Computed values

With scalar-relativistic r2SCAN, we obtain for an isolated pair of neutral Si and Cl atoms (lowest electronic state found, positive if the Cl end is positive) a dipole moment (0.125 Å apart) of -1.15 D, a dipole moment (0.15 Å apart) of -1.65 D, a dipole moment (0.2 Å apart) of -1.02 D, a dipole moment (0.25 Å apart) of 1.56 D, a dipole moment (0.3 Å apart) of 0.90 D and a dipole moment (0.35 Å apart) of 0.69 D.
With scalar-relativistic r2SCAN, we obtain for an isolated pair of neutral Cs and Hf atoms (lowest electronic state found, positive if the Hf end is positive) a dipole moment (0.9 Å apart) of -5.15 D, a dipole moment (1 Å apart) of -4.04 D, a dipole moment (1.1 Å apart) of -2.77 D, a dipole moment (1.2 Å apart) of -1.84 D, a dipole moment (1.3 Å apart) of -0.93 D and a dipole moment (1.4 Å apart) of -0.69 D.